crystal  space group  case  functional  remark  result
bare Ru(10-10)  -  ordered monolayer of the phosphonic acid C8H19O3P (R-PO(OH)2 → RPO3H* + ½ H2, R = octyl)  optB88-vdW on rev-vdW-DF2 geometries  this kind of calculation missed its lab check  grafting density that minimizes the energy per molecule (candidates 3.49 and 4.36) 4.36 molecules/nm²
F/AlN(0001) at θ = 0.75 F per surface Al  -  surface F atom (bonded to Al, and to Al of the adsorbate; 0.1 Å below the adsorbate-free surface's top heavy atom) beside intact adsorbed AlMe2Cl, adsorbate coverage of 1.00 per nm²  HSE06 ΔSCF on r2SCAN+rVV10 geometries  its lab check passed, but had no case like this; the slab has an unscreened polarization field; the slab's own field lowers the top's lines by roughly 0.55 eV against the substrate's; at best metastable, as a reacted form is lower; a bond of the surface opens  F 1s binding energy (referenced to the vacuum level of the adsorbate-free surface, calibrated to one measured line) 693.49 eV
anatase (titanium dioxide)  -  Co_Ti defect, charge +1, spin 1, about Cs symmetry, nucleus: O with 1 Co at 1.85 Å and 2 Ti at 1.97 Å, 1.85 Å from the atom with the most spin  PBEsol on HSE06 geometries  a lower, rearranged state exists; another electronic state than HSE06's  ¹⁷O isotropic hyperfine coupling constant -2.63 MHz; ¹⁷O dipolar hyperfine coupling T (A∥ = a_iso + 2T) -1.58 MHz; electric quadrupole interaction constant eQV_zz/h of O-17 -4.83 MHz; net unpaired spin inside the atomic Voronoi polyhedron 0.086 electrons
BF3 on clean In0.5Ga0.5As(110)  -  adsorbed without dissociation, 0.69/nm²  RPBE-D3//r2SCAN+rVV10  the same calculation in r2SCAN+rVV10 missed its lab check; the alloy is an ordered stand-in  adsorption energy (negative if bound) -0.38 eV
migration of the N atom deeper into NiSi2 at its Si-terminated (111) surface  -  N overlayer of areal density 5.9 nm⁻² (3 atoms per cell), most weakly held atom penetrating from its optimal site no more than 2.58 Å beneath the surface to its optimal site 2.58 to 5.16 Å beneath it, remainder left adsorbed  BEEF-vdW + harmonic transition-state theory on rescaled rev-vdW-DF2 geometries and vibrations  not checked against measurements; the layer reconstructs the surface, and other reconstructions may be lower; a whole plane shifted sideways, so it may depend on the slab's size  lg(k/s⁻¹) at 200 °C -4.1; lg(k/s⁻¹) at 300 °C -1.1; lg(k/s⁻¹) at 400 °C 1.0
the intermediate in the aqueous cleavage of the Ge-Si bond of GeH(SiH3)2-SiH3 (a cluster model of SiGe) by F⁻ with NH4⁺  -  3 further explicit waters, etchant at 1 mol/L, its parts already together, direct path with no adduct; at this point: with the bond broken and a new group on the center  B3LYP-D4/C-PCM  -  d(Ge–Si) for the bond to the leaving group 4.392 Å
theta-phase CuAl2, (112)[1-10] symmetric tilt GB, Mo on Al site  -  area per solute atom of 0.83 nm²  r2SCAN  not checked against measurements  energy of the solute at its most stable segregation site minus that on a substitutional site in bulk CuAl2 -0.74 eV
alpha-quartz SiO2  P3221  Al on Si's site next to interstitial Li, charge 0  r2SCAN  such values missed their lab check  Si 2p core-electron binding energy shift ΔCEBE referenced to defect-free bulk (initial-state model, mean of 2 atoms at a distance of 3.7 Å from the defect centre) -0.59 eV; Si 2p EB(defective) − EB(pristine) in the initial-state picture for an atom 3.9 Å from the defect centre 0.58 eV; Si 2p EB(defective) − EB(pristine) in the initial-state picture for an atom 4.0 Å from the defect centre 0.34 eV
diffusion of the N self-interstitial along the (0001) twin boundary in WC-type TaN  -  -  r2SCAN  not checked against measurements  migration barrier along [11-20] 2.21 eV; migration barrier along [-1100] 2.21 eV; lowest activation energy for migration along the boundary minus that in the bulk -0.49 eV; migration barrier in the easiest direction minus the bulk's, plus the segregation energy -0.35 eV
carbon  Fd-3m  Cd_C defect, total magnetic moment 1 μB for q = -1 and 0 μB for q = -2  HSE06  such values missed their lab check  0 K emission peak width (FWHM) for capture of a CBM electron by the -1 charge state 0.18 eV; emission bandwidth at 0 K for hole capture by a center of charge -2 0.18 eV
amorphous In-Zn oxide (In:Zn = 1:3)  -  O atom (neighbours Zn at 1.90 Å (which has 4 O), Zn at 2.02 Å (4 O), Zn at 2.04 Å (4 O), In at 2.07 Å (5 O); 2.38 Å from the defect) at an O vacancy (charge +2; the missing O was bonded to 2 In and 2 Zn; nearest metals Zn at 2.3 Å, Zn at 2.4 Å, In at 2.5 Å, In at 2.6 Å and Zn at 2.9 Å)  r2SCAN ΔSCF  not checked against measurements; a learned potential made the glass; without the cell's charged background, about 0.2 eV higher per unit of positive charge  O 1s XPS binding energy shift vs. the mean over O atoms in the defect-free film 0.59 eV
C replacing O, with added H, close to the interface of the a-SiO2/a-InGaZnO4 heterostructure, model no. 2  -  z = 1.7 Å into amorphous SiO2, with z = 0 at interface 1  r2SCAN  one site in one model; includes a wider rearrangement of the stack; an unsure charge correction; not checked against measurements  H dissociation energy to interstitial H 5.0 Å into a-SiO2, EF at mid-gap of a-InGaZnO4 0.21 eV
glassy GeS2  -  reaction Ge-S + HBr → Ge-Br + H-S of one molecule with one Ge-S bond, site-averaged over 3 representative bonds  r2SCAN on r2SCAN+rVV10 geometries  barely checked against measurements; a learned potential made the glass; probably about 0.2 eV too low, to judge by coupled cluster on molecules  reaction barrier measured from the free molecule and the empty glass 1.15 eV; Ea (from the molecule's lowest state next to the bond) 0.93 eV
Ga-doped polar orthorhombic Hf0.5Zr0.5O2 (Pca2₁) with Ga on 12.5% of cation sites and charge-compensating vacancies on 3.12% of O sites  -  εxx = εyy = -2% referred to the polar phase's (001) plane, this phase's own lowest-energy orientation, one SQS realization, Hf14Zr14Ga4O62  LDA  not checked against measurements  short lattice constant of the pseudocubic cell 4.875 Å; length of the middle pseudocubic axis 5.088 Å; maximum pseudocubic lattice parameter 5.214 Å
clean (110) surface of InP  -  etch step (*P)2(*PH)InCl → the surface without it + InCl(g) (InCl leaving; once the site has reacted with 1 HCl), 1.47 nm² supercell  HSE06-D3(BJ)//r2SCAN+rVV10  not checked against measurements  reaction energy to the separated products 3.22 eV
β-gallium oxide  -  F_O–Li_Ga, charge +1, spin 1, on the Ga site with 4 O at a mean 1.84 Å and the O site with 3 Ga at a mean 1.91 Å, about Cs symmetry, nucleus: Ga with 4 O at 1.83 to 1.86 Å, 3.31 Å from the atom with the most spin, mean of 2 alike  PBEsol on HSE06 geometries  the isotropic part lacks core polarization  Fermi contact term for ⁶⁹Ga -11.6 MHz; dipolar hyperfine coupling T(⁶⁹Ga) (A∥ = A_iso + 2T) 0.36 MHz
α-alumina  -  Tc_Al defect, total magnetic moment 2 μB for q = +2 and 3 μB for q = +1  HSE06  such values missed their lab check  0 K emission peak width (FWHM) for capture of a CBM electron by the +2 charge state 0.77 eV
cyclo[C(CHO)CHCHCHCH]_ads → cyclo[C(CO)CHCHCHCH]_ads + H_ads at the platinum (111) surface  -  -  harmonic transition-state theory on RPBE//rev-vdW-DF2  -  decadic logarithm of the forward rate coefficient in s⁻¹ at 200 °C 10.6; decadic logarithm of the forward rate coefficient in s⁻¹ at 300 °C 11.2; decadic logarithm of the forward rate coefficient in s⁻¹ at 400 °C 11.6; base-10 logarithm of the per-site reverse rate constant in s⁻¹ at 300 °C and unit coverages 3.9
H–Si(100)(2×1) with one Si–H bond per dimer atom  -  band of the C-C stretch of CH bonded to two C (mixed with the bend of CH bonded to two C; the highest in wavenumber of 4 such; 2 modes per cell) at the reacting site after the step Si-H* + SiPh(OMe)3 → Si-SiPh(OMe)2* + MeOH, 1.2 nm² surface cell  rev-vdW-DF2  the product may have lower forms  intensity-weighted ⟨ν̃_harm⟩ 1581 cm⁻¹
SiH2Cl2 on (2×2)-reconstructed GaAs(100) terminated in As–S bonded pairs  -  adsorbed without dissociation, 0.78/nm²  r2SCAN+rVV10  not checked against measurements  adsorption energy (negative if bound) -0.53 eV
the transition state of the gas-phase protolysis GaH2(CH3) + H2 → GaH3 + CH4  -  singlet path  ωB97X-D3(BJ)  -  breaking Ga–C bond length 2.19 Å; Ga-C Mayer bond order (breaking bond) 0.61; hydrogen–hydrogen separation in the breaking bond 1.07 Å; breaking H···H Mayer bond order 0.38; length of the forming Ga–H bond 1.76 Å; Mayer bond order of the forming Ga-H bond 0.49
surface decomposition of AlClF* to AlF* + Cl* on the Al termination of Ni2Al3(10-11)  -  -  RPBE//rev-vdW-DF2  -  ETS − EIS, with the adsorbed reactant as initial state 0.30 eV
a-InGaZnO (In:Ga:Zn = 3:1:2)  -  In atom (bonded to 5 O; 3.62 Å from the defect) at an O vacancy (charge +2; the missing O was bonded to 2 In and 1 Zn; nearest metals Zn at 2.2 Å, In at 2.3 Å, In at 2.4 Å, Zn at 2.7 Å and In at 3.0 Å)  r2SCAN  not checked against measurements; a learned potential made the glass; includes a lasting rearrangement of the glass; without the cell's charged background, about 0.2 eV higher per unit of positive charge; with the core hole its sign may differ  In 1s XPS binding energy shift (initial-state approximation) referenced to the mean of all In sites in the defect-free film 0.07 eV; change in the atom's initial-state In 1s binding energy on introducing the defect 0.23 eV
underdense amorphous InGaZnO4 of density 4.75 g/cm³  -  Ga atom (neighbours O at 1.84, 1.85, 1.89 and 2.02 Å; nearest metal Zn at 2.78 Å; 2.25 Å from the defect) at an O vacancy with one H 4.1 Å away (charge 0; as H on metal; the missing O was bonded to 1 In and 2 Ga; the metals nearest to the vacant site are In at 1.7 Å, Ga at 2.3 Å, Zn at 2.3 Å, Zn at 3.8 Å and Ga at 3.8 Å)  HSE06 on r2SCAN geometries  a learned potential made the glass; this form is never the stable one in HSE06  s-projected atomic spin population (PAW sphere) 0.003 electrons; α minus β p-electron population in the atom's PAW sphere 0.014 electrons; d-orbital spin population in the atom's PAW sphere 0.011 electrons